| crystal | symmetry | theory | result |
|---|---|---|---|
| RbCaYCl₆ | No. 163 | r²SCAN with spin–orbit coupling | valence-band spin splitting 0.00 meV; VB spin-splitting coefficient α 0.00 eV Å; spin splitting of the conduction band 0.00 meV; conduction-band spin-splitting coefficient α 0.00 eV Å |
| FrK₂I₃ | No. 164 | r²SCAN with spin–orbit coupling | valence-band spin splitting 0.00 meV; VB spin-splitting coefficient α 0.00 eV Å; spin splitting of the conduction band 0.00 meV; conduction-band spin-splitting coefficient α 0.00 eV Å |
| Ag₃Al₂F₉ | No. 167 | r²SCAN with spin–orbit coupling | valence-band spin splitting 0.00 meV; VB spin-splitting coefficient α 0.00 eV Å; spin splitting of the conduction band 0.00 meV; conduction-band spin-splitting coefficient α 0.00 eV Å |
| CaYAl3O7 | Cmm2 | r²SCAN with spin–orbit coupling | valence-band spin splitting 0.00 meV; spin splitting of the conduction band 0.00 meV |